First-principles data

Within r2SCAN, W incorporated on the Ga sublattice in L12 Fe3Ga (1 in every 8 substituted) is found to have an energy of substitution of 2.44 eV. Within PBEsol, Al incorporated on the Sn sublattice (next to 6 Se) in ordered Sn0.4Ge0.6S0.2Se0.8 (Cm) (1 in every 6 substituted) is found to have an energy of substitution of 0.14 eV. Within HSE06, Ge incorporated on the Sb sublattice (5-fold site) in a sheet of InSb2S4F (1 in every 8 substituted) is found to have an energy of substitution of 0.62 eV. Cr incorporated on the Mn sublattice in MnPt4PdAs (P4/mmm) (1 in every 4 substituted) was studied in r2SCAN, where its energy of substitution equals 0.90 eV. Cu incorporated on the Zn sublattice in a sheet of zinc indium selenide (1 in every 4 substituted) was studied in r2SCAN+D3(BJ) (remark: doubtful: it includes the strain energy of another functional's geometry), where its energy of substitution equals 1.67 eV. Within HSE06+D3(BJ), Sb incorporated on the Hf sublattice in 1T-hafnium(IV) selenide (P-3m1) (1 in every 9 substituted) (remark: doubtful: it includes the strain energy of another functional's geometry) is found to have an energy of substitution of 4.54 eV. Zn incorporated on the Al sublattice (next to 3 As and 1 P) in ordered Ga0.625Al0.375P0.75As0.25 (Cm) (1 in every 6 substituted) was studied in MACE-MPA-0 (machine-learned potential), where its energy of substitution equals 0.74 eV. Within rVV10, N substituting for Se (site 1 of 7) in ZrSn3SSe7 (P1) (1 in 14) is found to have an energy of substitution of 1.28 eV. Pd substituting for Zn in chalcopyrite ZnSnAs2 (I-42d) (1 in 8) was studied in HSE06 (remark: doubtful), where its energy of substitution equals 1.14 eV. Within r2SCAN, Ti incorporated on the Sc sublattice in Y4ScAs5 (I4/m) (1 in every 4 substituted) is found to have an energy of substitution of 1.70 eV. Ca substituting for La (8-fold site) in SrMg4La5 (P4/mmm) (1 in 20) was studied in PBEsol, where its energy of substitution equals 0.06 eV. Sc incorporated on the Zn sublattice in LiNbO3-type zinc tin trioxide (1 in every 8 substituted) was studied in BEEF-vdW (remark: doubtful: it includes the strain energy of another functional's geometry), where its energy of substitution equals -4.48 eV. Within PBEsol, S incorporated on the Se sublattice (next to 4 In) in CaMnIn4Se8 (R3m) (1 in every 16 substituted) is found to have an energy of substitution of -0.06 eV. Cs substituting for Ba in cubic perovskite BaNbO3 (Pm-3m) (1 in 8) was studied in SevenNet-0 (machine-learned potential), where its energy of substitution equals 2.14 eV. Within SOGGA, Co incorporated on the Ni sublattice in RuPt2NiAl4 (I4/mmm) (1 in every 4 substituted) is found to have an energy of substitution of 0.14 eV. Co incorporated on the Pt sublattice (next to 3 Hf, 1 In and 8 Pt) in HfPt4In (P21/m) (1 in every 16 substituted) was studied in HSE06 (remark: doubtful: it includes the strain energy of another functional's geometry), where its energy of substitution equals 0.69 eV.